the Y-Pd-Pt-Sn compound Y3Pd2PtSn3 in P-62m was studied in DFT (r2SCAN), where its imaginary part of the interband dielectric function at 3 eV equals 19 and its imaginary part of the interband dielectric function at 5 eV equals 8.3.

Within DFT (r2SCAN), the Cr-Fe-Pt compound CrFe3Pt12 in P4/mmm is found to have a net magnetization of 0.0 μ_B/atom.